Calculated properties

Ba2 Ga1 H1 O14 P4 (P-1, #2) by r²SCAN => H 1s orbital occupancy per atom 0.4, hydrogen 1s band centre (filled states only, valence band top at zero) -7.93 eV, P 3p orbital occupancy per atom 1.1, phosphorus 3p band centre (filled states only, valence band top at zero) -5.17 eV, O 2p orbital occupancy per atom 5.1, oxygen 2p band centre (filled states only, valence band top at zero) -2.63 eV
Al1 Mn5 (C2/m, #12) by r²SCAN => shortest Mn–Mn bond length 2.51 Å, closest Mn–Al contact distance 2.66 Å
Bi2 Ce1 Np1 O8 (P-1, #2) by HSE06 => calculated lowest direct bandgap 2.11 eV
Y2Ir3ZnGe4 (P-4m2), 193Ir Mössbauer spectrum by r²SCAN => average isomer shift relative to Ir metal 0.39 mm/s
CuGeP2 (I-42d) by r²SCAN => Cu 3d orbital occupancy per atom 9.6, occupied Cu 3d band center relative to the Fermi level -3.26 eV, Ge 4s orbital occupancy per atom 1.3, occupied Ge 4s band center relative to the Fermi level -9.65 eV, Ge 4p orbital occupancy per atom 2.4, P 3p orbital occupancy per atom 3.7
Bi1 Ga2 Mg1 (P4/mmm, #123) by r²SCAN => Bi 6p orbital occupancy per atom 3.6, occupied Bi 6p band center relative to the Fermi level -3.11 eV
Al3 Mn4 Ti1 (P4/mmm, #123) by r²SCAN => enthalpy of formation -0.27 eV/atom
Ti3VRu2 (P4/mmm) by r²SCAN => real permittivity ε′ at 633 nm 17, imaginary part of the dielectric function at 633 nm 32
Ag6 Al1 Zn12 (R-3, #148) by r²SCAN => volume per atom 15.5 Å³/atom
C16H8F4I2N2S (C2/c, #15) by r2SCAN+rVV10 => enthalpy of formation -0.16 eV/atom
PdZrF6 (R-3) by r²SCAN => zirconium electric field gradient (Vzz) -1.25 ×10²¹ V/m², (Vxx − Vyy)/Vzz at the Zr site 0.05, absolute value of the nuclear quadrupole coupling constant of zirconium 5.31 MHz, highest nuclear quadrupole resonance frequency of zirconium 1.59 MHz, fluorine electric field gradient (Vzz) 8.13 ×10²¹ V/m², (Vxx − Vyy)/Vzz at the F site 0.17
Au1 Cu1 F6 (P21/c, #14) by r²SCAN => C46 -3.5 GPa
H2 K2 Mn3 O10 V2 (C2/m, #12) by r2SCAN+SOC => magnetocrystalline anisotropy constant 0.041 MJ/m³, MCA energy 0.020 meV per magnetic atom
Cr2 Ga1 O6 (P42/mnm, #136) by r2SCAN+U => spontaneous magnetization 0.40 T, P(EF) 100 %
Sc1 Y8 (I4/mmm, #139) by r²SCAN (remark: metallic, and in good metals electrons carry most of the heat) => Pugh's ductility index (B/G) 1.73, longitudinal wave velocity 4.01 km/s, transverse wave speed cT 2.29 km/s, vm 2.55 km/s, Debye temperature θD 237 K, minimum lattice thermal conductivity 0.47 W m-1 K-1
Al1 Ce1 Ir1 (Pnma, #62) by r²SCAN => shear modulus 39.0 GPa, elastic modulus (E) 105 GPa, transverse contraction ratio 0.35, density 10.1 g/cm³, bulk modulus under hydrostatic loading 117 GPa, universal elastic anisotropy index 0.25
In3 Pt1 Y8 (P63mc, #186) by r²SCAN => bulk modulus under hydrostatic loading 56.3 GPa
HoZrSb (I4/mmm) by r2SCAN+rVV10 => real permittivity ε′ at 633 nm 3.3, imaginary part of the dielectric function at 633 nm 13
N2 U1 V1 (Pnma, #62) by r²SCAN => enthalpy of formation -1.48 eV/atom
Nb2Sb2S7 (Imm2) by r2SCAN+rVV10 shifted to the HSE06 gap => index of refraction along a at a wavelength of 589 nm 3.15, nb(589 nm) 4.82, RI at 589 nm (along c) 3.02
N3S4O2F (P21/c) by r2SCAN+rVV10 => mean Bader atomic volume of nitrogen 16.1 Å³, mean Bader atomic volume of sulfur 14.8 Å³, mean Bader atomic volume of oxygen 17.0 Å³, mean Bader atomic volume of fluorine 14.8 Å³
Ba2 O6 U1 Zr1 (C2/m, #12) by r2SCAN+U => U spin moment magnitude (with SOC) 1.56 μB
ZnC2O4 (P21/c) by r2SCAN+SOC => magnitude of the valence-band spin splitting 0.00 meV, k-linear spin-splitting coefficient of the valence band 0.00 eV Å, SOC-induced conduction-band spin splitting 0.00 meV, spin-splitting parameter α of the conduction band 0.00 eV Å
Ge2 Ru1 Zr2 (C2/m, #12) by r²SCAN => calculated electronic band gap 0.00 eV
O12 Se2 Ta3 Tl1 (P-3m1, #164) by r2SCAN shifted to the HSE06 gap => static refractive index n(0) 2.02, high-frequency dielectric constant 4.07, 589 nm refractive index 2.07, optical birefringence (λ → ∞) 0.165, Δn at 589 nm 0.184, Abbe coefficient 26
C15H16AgN3O3S (P-1, #2) by r2SCAN+rVV10 => closest N–H contact distance 1.02 Å, closest C–H contact distance 1.08 Å, closest C–O contact distance 1.22 Å, closest C–N contact distance 1.34 Å, shortest C–C bond length 1.38 Å, closest C–S contact distance 1.76 Å
Al3 Ca3 P1 (P21/m, #11) by r²SCAN => average interband ε₂ between 800 and 2500 nm 13
F6 Li1 Rb2 Yb1 (Fm-3m, #225) by r²SCAN => opposite-spin valence band edge below the VBM 0.93 eV, energy separation between the spin-up and spin-down conduction band minima 4.95 eV
Ba1 Ga2 Ge2 (P-3m1, #164) by r²SCAN => average interband ε₂ between 800 and 2500 nm 13
In1 Sc4 Zr1 (Pmmm, #47) by r²SCAN => ε2^inter(3 eV) 11, ε2^inter(5 eV) 6.5
gadolinium oxyselenide (P-3m1, #164) by r²SCAN => mean atoms-in-molecules (AIM) charge on Gd 2.05 e, mean atoms-in-molecules (AIM) charge on O -1.39 e, mean atoms-in-molecules (AIM) charge on Se -1.32 e
Al1 La1 Ni1 Pt1 (R3m, #160) by r²SCAN => density of states at the Fermi energy including spin-orbit interaction 0.55 per eV per atom, SOC-corrected cohesive energy 5.15 eV/atom